Simulation summary

With RPBE on r2SCAN+rVV10 geometries, we obtain for a shorted capacitor of wurtzite Al0.86B0.14N (0001) between Rh(111) electrodes (8 cation planes thick, ordered alloy with zigzag chains of the rarer cation, fcc Rh strained to fit the film, abrupt single-domain model) (remark: the same calculation in r2SCAN+rVV10 missed its lab check; includes any change in the interface's bonding) a change in electron barrier height on polarisation reversal (pointing away from the electrode minus towards it) of 0.82 eV.

Calculations on a Pca2_1 Hf0.5Zr0.5O2(111) ferroelectric capacitor with Ir(111) electrodes under short-circuit boundary conditions (idealized single-domain stack with sharp interfaces, ordered alloy film of 10 cation planes, its in-plane lattice imposed on cubic close-packed Ir, polarization taken as the change from cubic fluorite) with RPBE on r2SCAN+rVV10 geometries (remark: the same calculation in r2SCAN+rVV10 missed its lab check; includes any change in the interface's bonding) yield a change in electron barrier height on polarisation reversal (pointing away from the electrode minus towards it) of -0.14 eV.

With LDA on r2SCAN+rVV10 geometries, we obtain for a shorted capacitor of polar (Pca21) Hf0.5Zr0.5O2 (001) between N-ended TiN(111) electrodes (8 cation planes thick, ordered alloy, rock-salt TiN strained to fit the film, abrupt single-domain model, polarization counted from cubic fluorite, with 1/2 O removed for each outermost cation at its top interface, at the bottom electrode) (remark: the same calculation in r2SCAN+rVV10 missed its lab check; an electrode reconstructed; includes any change in the interface's bonding) a change in electron barrier height on polarisation reversal (pointing away from the electrode minus towards it) of -1.68 eV.

Calculations on a ferroelectric o-phase (Pca21) Hf0.5Zr0.5O2 (001) layer between two grounded W (110) contacts (8 cation planes thick, ordered alloy, bcc W strained to fit the film, abrupt single-domain model, polarization counted from cubic fluorite, with Nb in place of the metal of the electrode's first plane at its top interface, at the bottom electrode) with PBEsol with a finer k-mesh on r2SCAN+rVV10 geometries (remark: the same calculation in r2SCAN+rVV10 missed its lab check; includes any change in the interface's bonding) yield a change in electron barrier height on polarisation reversal (pointing away from the electrode minus towards it) of -0.53 eV.

Calculations on a Pca2_1 Hf0.5Zr0.5O2(111) ferroelectric capacitor with Pt(111) electrodes under short-circuit boundary conditions (6 cation planes thick, ordered alloy, fcc Pt strained to fit the film, abrupt single-domain model, polarization counted from cubic fluorite, with Al in place of all the outermost cations and 1/2 O removed for each outermost cation at its top interface, at the bottom electrode) with RPBE on r2SCAN+rVV10 geometries (remark: the same calculation in r2SCAN+rVV10 missed its lab check; an electrode reconstructed; includes any change in the interface's bonding) yield a change in electron barrier height on polarisation reversal (pointing away from the electrode minus towards it) of 0.10 eV.

With PBEsol with a finer k-mesh on r2SCAN+rVV10 geometries, we obtain for a wurtzite Al0.67Sc0.33N (0001) film on a W(110) bottom contact and under an Al(111) top contact, electrodes shorted (8 cation planes thick, ordered alloy with zigzag chains of the rarer cation, bcc W and fcc Al strained to fit the film, abrupt single-domain model, at the bottom electrode) (remark: the same calculation in r2SCAN+rVV10 missed its lab check; an electrode reconstructed; includes any change in the interface's bonding) a change in electron barrier height on polarisation reversal (pointing away from the electrode minus towards it) of -0.54 eV.

With RPBE on r2SCAN+rVV10 geometries, we obtain for a shorted capacitor of polar (Pca21) Hf0.5Zr0.5O2 (001) between B-ended ZrB2(0001) electrodes (8 cation planes thick, ordered alloy, AlB2-type ZrB2 strained to fit the film, abrupt single-domain model, polarization counted from cubic fluorite) (remark: the same calculation in r2SCAN+rVV10 missed its lab check; includes any change in the interface's bonding) a change in electron barrier height on polarisation reversal (pointing away from the electrode minus towards it) of -0.78 eV.

Calculations on a Pca2_1 Hf0.5Zr0.5O2(111) ferroelectric capacitor with Rh(111) electrodes under short-circuit boundary conditions (6 cation planes thick, ordered alloy, fcc Rh strained to fit the film, abrupt single-domain model, polarization counted from cubic fluorite, with 1/2 O added and 1/2 H added for each outermost cation at its top interface, at the bottom electrode) with PBEsol on r2SCAN+rVV10 geometries (remark: the same calculation in r2SCAN+rVV10 missed its lab check; includes any change in the interface's bonding) yield a change in electron barrier height on polarisation reversal (pointing away from the electrode minus towards it) of -0.07 eV.